When In6N2PAs3 (P3m1, no. 156) is calculated with r2SCAN+SOC (remark: doubtful: it includes the strain energy of another functional's geometry), the E_f is -0.09 eV atom⁻¹.
When InAgSeTe (R-3m, no. 166) is calculated with DFT (r2SCAN), the E_f is -0.34 eV atom⁻¹.
We ran PBEsol+D3(BJ) on Mg2Zn2STe3 (Pmm2, no. 25) and found that its E_f is -0.58 eV atom⁻¹.
When W5Mo3 (Pm) is calculated with DFT-LDA (remark: doubtful: it includes the strain energy of another functional's geometry), the E_f is 0.12 eV atom⁻¹.
When BaSiN2 (Cmce, no. 64) is calculated with LAK (remark: doubtful: it includes the strain energy of another functional's geometry), the E_f is -1.33 eV atom⁻¹.
When Ta2NbW3C4 (Pm, no. 6) is calculated with DFT (PBEsol), the E_f is -0.38 eV atom⁻¹.
We ran hybrid DFT (HSE06) on Cu3Nb2O8 (P-1) (remark: not the ground state) and found that its E_f is -1.81 eV atom⁻¹.
We ran r2SCAN+SOC on Ge3Si11 (R3m) (remark: doubtful: it includes the strain energy of another functional's geometry) and found that its E_f is 0.01 eV atom⁻¹.
When Sr3InO (Pm-3m) is calculated with DFT-LDA, the E_f is -1.60 eV atom⁻¹.
We ran BEEF-vdW on Zr3S2Se2Te2 (P3m1, no. 156) and found that its E_f is -1.27 eV atom⁻¹.
When SnCoGe (F-43m, no. 216) is calculated with RPA@r2SCAN, the E_f is 0.01 eV atom⁻¹.
When stishovite (silica) is calculated with DFT (r2SCAN) (remark: doubtful: it includes the strain energy of another functional's geometry), the E_f is -2.80 eV atom⁻¹. Experiment gives SiO2 (P42/mnm) a formation enthalpy of -874.4 kJ/mol (stishovite, 298 K).
We ran MACE-MPA-0 (machine-learned potential) on TiIrCo4 (F-43m, no. 216) and found that its E_f is -0.23 eV atom⁻¹.
We ran PET-MAD-S 1.6 (machine-learned potential) on BaNb2F6 (P-31m, no. 162) and found that its E_f is -3.00 eV atom⁻¹.
We ran hybrid DFT (HSE06) on Nb8Au (I4/mmm, no. 139) and found that its E_f is -0.07 eV atom⁻¹.
We ran PBEsol+D3 on Li3BiS4 (I-42m, no. 121) (remark: doubtful: it includes the strain energy of another functional's geometry) and found that its E_f is -0.80 eV atom⁻¹.
When CdZn4Te5 (R3m, no. 160) is calculated with DFT (r2SCAN), the E_f is -0.55 eV atom⁻¹.
When BaCa2LaNi (P4/mmm, no. 123) is calculated with hybrid DFT (HSE06) (remark: doubtful: it includes the strain energy of another functional's geometry), the E_f is -0.08 eV atom⁻¹.
When Ga2InN2Sb (Cm, no. 8) is calculated with hybrid DFT (HSE06) (remark: doubtful: it relaxed to a cell whose proportions differ from the given one's by over 8%), the E_f is 0.05 eV atom⁻¹.
We ran optPBE-vdW on TaIrAl (Imma, no. 74) and found that its E_f is -0.58 eV atom⁻¹.
We ran LAK on ScRu6P4 (P-6m2, no. 187) and found that its E_f is -0.77 eV atom⁻¹.
We ran DFT (PBEsol) on Hf4InGaO2 (P-6m2, no. 187) and found that its E_f is -1.32 eV atom⁻¹.
We ran DFT (PBEsol) on Ag4S3 (I41/amd) (remark: doubtful: two programs disagree under PBEsol) and found that its E_f is 0.05 eV atom⁻¹.
We ran DFT (r2SCAN) on Ag2CdSnTe4 (I-42m, no. 121) and found that its E_f is -0.27 eV atom⁻¹.
We ran hybrid DFT (HSE06) on Na4Pt2S2TeSe (Cm, no. 8) and found that its E_f is -0.93 eV atom⁻¹.
When Nb2Hf2GeSi (P4mm, no. 99) is calculated with DFT (r2SCAN), the E_f is -0.35 eV atom⁻¹.
When NbSe (P63/mmc) is calculated with hybrid DFT (HSE06), the E_f is -0.69 eV atom⁻¹.
We ran DFT (PBEsol) on Hf6ScInN2 (Amm2, no. 38) and found that its E_f is -0.83 eV atom⁻¹.
We ran DFT-LDA on Ga2Al3Sb5 (Imm2, no. 44) and found that its E_f is -0.15 eV atom⁻¹.
We ran WC on L12 CrPt3 (Pm-3m) (remark: doubtful: it includes the strain energy of another functional's geometry) and found that its E_f is -0.26 eV atom⁻¹.
We ran DFT (r2SCAN) on RbNa2H3 (Immm, no. 71) and found that its E_f is -0.26 eV atom⁻¹.
We ran hybrid DFT (HSE06) on Nb2NiSi2 (Immm) and found that its E_f is -0.83 eV atom⁻¹.